crystal & symmetry & functional & remark & result \\
\hline
NbCsCl₃ & #187 & r2SCAN+rVV10 & - & average volume per atom 27.2 Å^3/atom \\
Mg₇Si₂O₁₄H₆ & #173 & G0W0 with the Bethe-Salpeter equation (from r2SCAN) & estimated for the indirect exciton, with the direct one at 7.64 eV & calculated optical gap E_opt from G_0W_0 plus the Bethe-Salpeter equation 7.52 eV \\